First-principles data

Q: What does PBE give for Ge2Sc2Te5 in Cm?
A: The mean distance from Ge to its 6 nearest neighbours is 3.008 Å.